First-principles data

## TiAgLiK2S4 [P1]
mBEEF results
median of the optical transition energies: 5.051 eV

## Sb2STe2 [Cm], neutral S_i defect, supercell size: 30 atoms
r2SCANh results
remark: doubtful
calculated widest band gap in the vicinity of the Fermi level: 0.228 eV
calculated electronic gap between occupied and empty levels: 0.228 eV

## ZnRh2Y3Mg3 [P-62m], (10-10) surface plane, slab thickness = 6.4 Å
r2SCAN+D3(BJ) results
vacuum work function: 3.15 eV

## V2Ti, (110)-oriented film, roughly 9 Å in thickness, outermost Ti sites occupied by Zr
HSE06 results
calculated bandgap: 0.00 eV

## Al3Co2Rh [P4/mmm]
HSE06 results
total magnetic moment per atom: 0.19 μ_B/atom

## VTi4N4 [I4/m]
LDA results
remark: doubtful: it includes the strain energy of another functional's geometry
formation energy from the elements: -1.94 eV/atom

## CsRbSe6 [P1]
MS-B86bl results
remark: doubtful: it includes the strain energy of another functional's geometry
energy relative to the composition-weighted average of CsSe3 and RbSe3 in their P-1 forms: 2.210 meV atom⁻¹

## ζ′-SnAu5, Na_Sn defect, on 1 of 4 sublattice sites
optB88-vdW results
remark: doubtful
density of states within about 0.4 eV of the Fermi energy: 0.324 states/eV per atom

## IrSrSi [P4/nmm]
r2SCAN+SOC results
V/N: 24.6 A^3/atom

## NbRbAsO5Cl [P4/nmm]
HISS results
calculated widest band gap in the vicinity of the Fermi level: 5.758 eV
calculated electronic gap between occupied and empty levels: 5.758 eV

## Zn3Zr [P63/mmc], (0001) surface plane, slab thickness = 4.3 Å
HISS results
remark: doubtful: it includes the strain energy of another functional's geometry
specific surface energy: 1.44 J/m^2

## CoIr2Ru [Cm], (010) surface plane, slab thickness = 6.7 Å
PBEsol results
density of states within about 0.2 eV of the Fermi energy: 1.587 states/eV per atom
DOS spin polarization near EF: -9.55 %
largest single-site spin moment (m_max): 1.612 μ_B